[ωB97M-V//ωB97X-D3(BJ)] gas-phase dissociative electron attachment e⁻ + YCl2(NMe2) → YCl(NMe2) + Cl⁻ (remark: not checked against measurements): thermochemical threshold energy at 0 K = 1.89 eV
[B2GP-PLYP-D3(BJ)//ωB97X-D3(BJ)] gas-phase dissociative electron attachment e⁻ + VCl3(NEt2) → VCl2(NEt2)⁻ + Cl (remark: not checked against measurements; spin-contaminated): thermochemical threshold energy at 0 K = 1.09 eV
[r2SCAN-D4//ωB97X-D3(BJ)] gas-phase dissociative electron attachment e⁻ + Ti(vinyl)(NMe2)3 → Ti(NMe2)3 + C2H3⁻ (remark: not checked against measurements): thermochemical threshold energy at 0 K = 2.64 eV
[ωB97M-V//ωB97X-D3(BJ)] gas-phase ion-pair formation e⁻ + Pd(OH)(hfac) → Pd(OH)⁺ + hfac⁻ + e⁻, hfac: hexafluoroacetylacetonato (remark: not checked against measurements): thermochemical threshold energy at 0 K = 7.79 eV
[B2GP-PLYP-D3(BJ)//ωB97X-D3(BJ)] gas-phase dissociative ionization e⁻ + Cr(C2Me2)(CO)4 → Cr(CO)4⁺ + MeC≡CMe + 2 e⁻, C2Me2: 2-butyne (remark: not checked against measurements; a ground state's spin is unsure): thermochemical threshold energy at 0 K = 10.11 eV
[CCSD(T)//ωB97X-D3(BJ)] dissociative electron capture by gaseous AsH2(NiPr2) to form the AsH2⁻ anion and neutral NiPr2 (remark: not checked against measurements): thermochemical threshold energy at 0 K = 0.96 eV
[PBE0-D3(BJ)//ωB97X-D3(BJ)] gas-phase dissociative electron attachment e⁻ + GeMe3(NiPr2) → GeMe2(NiPr2) + CH3⁻ (remark: not checked against measurements): thermochemical threshold energy at 0 K = 3.23 eV
[r2SCAN-D4//ωB97X-D3(BJ)] gas-phase dissociative ionization e⁻ + PMe2(SiMe3) → PMe(SiMe3) + CH3⁺ + 2 e⁻ (remark: not checked against measurements): thermochemical threshold energy at 0 K = 12.91 eV
[CCSD(T)//ωB97X-D3(BJ)] gas-phase dissociative ionization e⁻ + Se(NH2)(NEt2) → Se(NH2) + NEt2⁺ (rearranged) + 2 e⁻ (remark: not checked against measurements): thermochemical threshold energy at 0 K = 7.13 eV
[PBE0-D3(BJ)//ωB97X-D3(BJ)] gas-phase ion-pair formation e⁻ + Hf(NH2)2(NMe2) → Hf(NH2)2⁻ + NMe2⁺ (rearranged) + e⁻ (remark: not checked against measurements): thermochemical threshold energy at 0 K = 9.53 eV
[PBE0-D3(BJ)//ωB97X-D3(BJ)] gas-phase dissociative electron attachment e⁻ + Te(NEt2)(OH) → Te(NEt2)⁻ + OH (remark: not checked against measurements): thermochemical threshold energy at 0 K = 1.03 eV
[CCSD(T)//ωB97X-D3(BJ)] gas-phase dissociative ionization e⁻ + WCp(CO) → W(CO) + Cp⁺ + 2 e⁻ (remark: not checked against measurements; a ground state's spin is unsure): thermochemical threshold energy at 0 K = 13.02 eV